crystal, space group, system, theory, remark, result
CaLaCuGa intermetallic, No. 216, -, HSE06 hybrid DFT, -, density of states within about 0.2 eV of the Fermi level 0.547 states/eV per atom; mean Fermi velocity 5.210 10⁵ m/s
cobalt aluminum silicide Co4Al5Si, No. 12, "(0 1 0)-oriented surface, thickness t = 4.0 Å", HSE06 hybrid DFT, -, density of states within about 0.2 eV of the Fermi level 0.547 states/eV per atom
Hg3STe2 (1 0 0) surface, No. 36, thickness t = 6.7 Å, HSE03, -, electron affinity 4.06 eV
rubidium sodium nickel oxide RbNa2NiO2, No. 139, -, r2SCAN+rVV10, "doubtful: the run may have ended in a false, metastable or unconverged electronic or spin state", density of states within about 0.2 eV of the Fermi level 0.811 states/eV per atom; spin polarisation near the Fermi level -100 %
strontium beryllium phosphide SrBe2P2, No. 139, "(1 0 0)-oriented surface, thickness t = 9.1 Å", DFT-LDA, doubtful: it includes the strain energy of another functional's geometry, surface energy 1.21 J/m²
yttrium indium selenide YInSe3, No. 160, "2D form, 3-layer stack", HSE06+D3(BJ), "doubtful: the run may have ended in a false, metastable or unconverged electronic or spin state", electron affinity 4.29 eV
indium selenide In2Se, -, "(001)-oriented slab, approx. thickness 9 Å, Li instead of the outermost In", r2SCAN meta-GGA, -, work function 2.49 eV
Ti2SbTe2, No. 166, -, r2SCAN+SOC, doubtful: it includes the strain energy of another functional's geometry, formation energy -0.66 eV per atom
Sc2MnFeCGe2 (0 1 0) surface, No. 8, thickness t = 5.5 Å, r2SCAN meta-GGA, -, density of states within about 0.2 eV of the Fermi level 0.584 states/eV per atom; spin polarisation near the Fermi level 3.30 %; largest spin moment on one atom 3.000 μB
Hf2AgCu intermetallic, No. 99, "Ni incorporated on the Ag sublattice, 1/8 substitution", r2SCAN meta-GGA, -, density of states within about 0.4 eV of the Fermi level 0.506 states/eV per atom
yttrium scandium antimonide Y5Sc3Sb8, No. 166, "neutral Sb monovacancy (next to 2 Sc and 4 Y), 32-atom host supercell, chemical potentials taken from the elemental phases", rev-vdW-DF2, doubtful: it includes the strain energy of another functional's geometry, formation energy 3.23 eV
Sc2Pt5Zn intermetallic, No. 55, "(1 0 0)-oriented surface, thickness t = 8.3 Å", r2SCAN meta-GGA, -, computed band gap 0.00 eV
β-NiAl, -, "Cr incorporated on the Ni sublattice, 6.25% Cr-doped", DFT (PBEsol), -, lattice constant a 2.870 Å; mean distance from the doped site to its 8 nearest neighbours 2.506 Å; change in volume per atom 0.726 %
iron cobalt germanide Fe2Co3Ge, No. 164, "(10-10)-oriented surface, thickness t = 13.8 Å", DFT (PBEsol), -, mean distance to the nearest neighbour 2.360 Å; distance between the film's outermost nuclei 12.37 Å; shortest distance between two atoms 2.216 Å
Ru4CuAl5, P4/m, -, DFT (PBEsol), -, formation energy -0.64 eV per atom
Au3Ag2In3 intermetallic, No. 12, "Pb incorporated on the In sublattice (next to 4 Ag and 6 Au), 1/9 substitution", HSE06 hybrid DFT, doubtful: it includes the strain energy of another functional's geometry, substitution energy 0.50 eV